DFT results

[r2SCAN+rVV10] Re(0001) on TaN(001) (rock salt structure): Young–Dupré contact angle = 80.5 °, vertical distance across the interface = 2.25 angstrom
[r2SCAN+rVV10] film of Ni(111) on NbN(110) (rock salt type): Young–Dupré contact angle = 58.1 °, vertical distance across the interface = 2.09 angstrom
[r2SCAN+rVV10] film of TiN(001) on Sc2O3(110) (bixbyite type) (remark: this method failed a lab check: a work of adhesion's change between two substrates): Young–Dupré contact angle = 95.7 °
[r2SCAN+rVV10] film of Pb(001) on TaN(001) (rock salt structure): Young–Dupré contact angle = 0 °, vertical distance across the interface = 2.68 angstrom
[r2SCAN+rVV10] film of Cr(110) on Li2O(110) (antifluorite type) (remark: this method failed a lab check: a work of adhesion's change between two substrates): Young–Dupré contact angle = 117 °